Simulation summary

BaSrHfS4 (Cmmm) was studied in rVV10 (remark: doubtful: it includes the strain energy of another functional's geometry), where its E − E(I4mm ordering) equals 0.276 meV per atom. W2IrRh3Al2 (Amm2) was studied in HSE06 hybrid DFT (remark: doubtful: it includes the strain energy of another functional's geometry), where its E − E(I4mm ordering) equals 1.387 meV per atom. Within HSE06 hybrid DFT, IrCo5Ni (Cmmm) (remark: doubtful: it includes the strain energy of another functional's geometry) is found to have an E − E(I4mm ordering) of -24.99 meV per atom. Cs4Ca4AsPSb2 (C2) was studied in r2SCAN meta-GGA, where its E − E(I4mm ordering) equals -5.447 meV per atom. Ti4NbW3Cu4 (Pmm2) was studied in HSE12s (remark: doubtful: it includes the strain energy of another functional's geometry), where its E − E(I4mm ordering) equals 1.862 meV per atom. Hf2Zr2Pt3Au (P1) was studied in HSE06 hybrid DFT (remark: doubtful: it includes the strain energy of another functional's geometry), where its E − E(I4mm ordering) equals -17.37 meV per atom. VWMoPd (P4/nmm) was studied in HISS (remark: doubtful: it includes the strain energy of another functional's geometry), where its E − E(I4mm ordering) equals 55.53 meV per atom. KRb3Li4Te4 (Amm2) was studied in HSE06 hybrid DFT, where its E − E(I4mm ordering) equals -0.039 meV per atom. BaSrCa4P2Bi2 (P4mm) (P4mm order with 100% unlike pairs) was studied in DFT (PBEsol), where its E − E(I4mm ordering) equals 4.622 meV per atom. Within r2SCAN meta-GGA, InGaAlSb3 (P1) (Cm order) (remark: doubtful: it includes the strain energy of another functional's geometry) is found to have an E − E(I4mm ordering) of -0.888 meV per atom. Within r2SCAN meta-GGA, MnPd6In (Cmmm) (remark: doubtful: it includes the strain energy of another functional's geometry) is found to have an E − E(I4mm ordering) of 0.424 meV per atom. NbMoCo (Cm) (Cm order) was studied in r2SCAN meta-GGA (remark: doubtful: it includes the strain energy of another functional's geometry), where its E − E(I4mm ordering) equals 98.21 meV per atom. Li2CaAsP (Fmm2) (Fmm2 order) was studied in rev-vdW-DF2 (remark: doubtful: it includes the strain energy of another functional's geometry), where its E − E(I4mm ordering) equals -1.047 meV per atom. La2Lu2SiGeO (Cmmm) was studied in HISS (remark: doubtful: it includes the strain energy of another functional's geometry), where its E − E(I4mm ordering) equals 0.115 meV per atom. Within N12, LaSnO2Br (Fmm2) (remark: doubtful: it includes the strain energy of another functional's geometry) is found to have an E − E(I4mm ordering) of 1.170 meV per atom. Pt2CoPdNi4Si4 (Amm2) was studied in mBEEF (remark: doubtful: it includes the strain energy of another functional's geometry), where its E − E(I4mm ordering) equals -6.066 meV per atom.